* monoclinic CuAl (space group C2/m), substitutional ruthenium impurity at the copper site, Cu sublattice 4i, first neighbor Al, first-neighbor distance 2.49 Å, cell choice β = 125°: r2SCAN relaxation volume in a 240-site supercell 3.8 Å^3, separation between the defect atom and its nearest Al neighbour 2.46 Å, Ru defect-atom offset from the site center, Δr 0.09 Å, QTAIM charge of the Ru defect atom -3.46 e